First-principles data

r2SCAN predicts that the 193Ir Mössbauer spectrum of IrPdIn2 [No. 123] has an isomer shift against Ir metal (Ir) of -1.24 mm/s.
r2SCAN gives the 193Ir Mössbauer spectrum of La2NiIrO6 [P21/c] an isomer shift against Ir metal (Ir) of -1.10 mm/s.
r2SCAN gives the 193Ir Mössbauer spectrum of Sc3Ir3Ge2Si [No. 189] an isomer shift against Ir metal (Ir) of 0.01 mm/s.
r2SCAN predicts that the 193Ir Mössbauer spectrum of Zr3Ir2PdAl3 [P-62m] has an isomer shift against Ir metal (Ir) of 1.79 mm/s.
r2SCAN gives the 193Ir Mössbauer spectrum of HfNiIrIn [No. 216] an isomer shift against Ir metal (Ir) of 0.75 mm/s.
r2SCAN gives the 193Ir Mössbauer spectrum of Ti2Ni9Ir [C2/m] an isomer shift against Ir metal (Ir) of 1.23 mm/s.
r2SCAN predicts that the 193Ir Mössbauer spectrum of Y3NiIr [No. 12] has an isomer shift against Ir metal (Ir) of 2.45 mm/s.
r2SCAN gives the 193Ir Mössbauer spectrum of ScMgIrPt [No. 99] an isomer shift against Ir metal (Ir) of 0.43 mm/s.
r2SCAN predicts that the 193Ir Mössbauer spectrum of Ni2IrPt [No. 166] has an isomer shift against Ir metal (Ir) of 0.65 mm/s.
r2SCAN gives the 193Ir Mössbauer spectrum of Ni8Ir2Ga [C2/m] an isomer shift against Ir metal (Ir) of 0.82 mm/s.
r2SCAN gives the 193Ir Mössbauer spectrum of Nb6IrSn [No. 200] an isomer shift against Ir metal (Ir) of 1.53 mm/s and a quadrupole splitting (Ir) of 0.00 mm/s.
r2SCAN gives the 193Ir Mössbauer spectrum of YbMnIrGe2 [No. 119] an isomer shift against Ir metal (Ir) of -0.30 mm/s.
r2SCAN gives the 193Ir Mössbauer spectrum of Ir2Zn3 [No. 12] an isomer shift against Ir metal (Ir) of -0.34 mm/s.
r2SCAN predicts that the 193Ir Mössbauer spectrum of LaIrIn4 [Pmma] has an isomer shift against Ir metal (Ir) of -0.37 mm/s.
r2SCAN predicts that the 193Ir Mössbauer spectrum of Ca2IrSi3 [Fmmm] has an isomer shift against Ir metal (Ir) of 0.86 mm/s.
r2SCAN predicts that the 193Ir Mössbauer spectrum of La4IrCu3 [No. 25] has an isomer shift against Ir metal (Ir) of 2.39 mm/s.
r2SCAN gives the 193Ir Mössbauer spectrum of Nb3Mo2Ir [No. 65] an isomer shift against Ir metal (Ir) of 1.46 mm/s.
r2SCAN gives the 193Ir Mössbauer spectrum of Ir2VAl [No. 123] an isomer shift against Ir metal (Ir) of 0.62 mm/s.
r2SCAN predicts that the 193Ir Mössbauer spectrum of ZrTaMoIr [F-43m] has an isomer shift against Ir metal (Ir) of 1.32 mm/s and a quadrupole splitting (Ir) of 0.00 mm/s.
r2SCAN gives the 193Ir Mössbauer spectrum of HfTi2Ir [Immm] an isomer shift against Ir metal (Ir) of 1.81 mm/s.
r2SCAN predicts that the 193Ir Mössbauer spectrum of La4IrSi [No. 11] has an isomer shift against Ir metal (Ir) of 2.86 mm/s.
r2SCAN gives the 193Ir Mössbauer spectrum of BaLa2Ir [No. 166] an isomer shift against Ir metal (Ir) of 3.69 mm/s.
r2SCAN gives the 193Ir Mössbauer spectrum of Zr3Ir2Sn3 [No. 189] an isomer shift against Ir metal (Ir) of 0.78 mm/s.
r2SCAN predicts that the 193Ir Mössbauer spectrum of Li2Tl2IrO6 [C2/m] has an isomer shift against Ir metal (Ir) of -0.05 mm/s.
r2SCAN gives the 193Ir Mössbauer spectrum of Fe14IrGe [No. 65] an isomer shift against Ir metal (Ir) of 0.93 mm/s.
r2SCAN predicts that the 193Ir Mössbauer spectrum of Li2PaIrO6 [No. 148] has an isomer shift against Ir metal (Ir) of -0.10 mm/s.
r2SCAN gives the 193Ir Mössbauer spectrum of ScIr2Ga4 [R-3m] an isomer shift against Ir metal (Ir) of 0.41 mm/s.
r2SCAN gives the 193Ir Mössbauer spectrum of VRuIrPt [No. 47] an isomer shift against Ir metal (Ir) of 0.80 mm/s.
r2SCAN gives the 193Ir Mössbauer spectrum of Mg3Ir3Zn2B [No. 189] an isomer shift against Ir metal (Ir) of -0.40 mm/s.
r2SCAN gives the 193Ir Mössbauer spectrum of LaIrCuIn5 [No. 44] an isomer shift against Ir metal (Ir) of -0.20 mm/s.
r2SCAN+rVV10 predicts that the 193Ir Mössbauer spectrum of La8Ir3Te4Se [No. 166] has an isomer shift against Ir metal (Ir) of 3.57 mm/s.
r2SCAN predicts that the 193Ir Mössbauer spectrum of Ir2PdZn8 [Immm] has an isomer shift against Ir metal (Ir) of 0.03 mm/s.